Calculated properties

| crystal | system | functional | remark | result |
|---|---|---|---|---|
| a single Pd adatom at a B step (with a triangular microfacet) of Ru(0001) | - | r²SCAN+rVV10 | the program warned about an electronic state; the slab's magnetism may be an artefact | relative energy of the lower-edge step site (terrace = 0) -0.676 eV |
| low-cristobalite SiO2(101) (single-silanol coverage: 4.9 nm⁻²) | band of the Hf-O stretch of OH bonded to Hf (one mode per cell) at the reacting site after the step Hf-O-H* + Hf(NMe2)4 → Hf-O-Hf(NMe2)3* + HNMe2 (earlier: HfCl4 binds at O-H and loses Cl as HCl, then H2O replaces the grafted group's Cl with OH, releasing HCl (three times)), cell covering 1.6 square nanometres | r²SCAN+rVV10 | such values missed their lab check in r2SCAN+rVV10; the product may have lower forms; less sure, as it couples to atoms that were held | harmonic frequency ω 621 cm^-1; ω_harm (D in place of H) 600 cm^-1 |
| O vacancy with one H inside, in amorphous InSiO (cation ratio In:Si = 14:1) | 9 sites able to capture electrons sampled, EF − E_CBM = 0 | DD-PBE0 | a learned potential made the glass; not checked against measurements | fraction of sites with thermodynamically stable charge state +1 100 % |
| N on O's site with added H near the interface of amorphous Al2O3 on β-Ga2O3(-201) | 1.1 Å into the β-Ga2O3 from interface 1 | HSE | one site in one model; the passivant doesn't stay bonded at the defect; includes a wider rearrangement of the stack; this method missed its lab check | Fermi-level position of the +2/0 charge-state crossover above the β-Ga2O3 VBM 1.64 eV |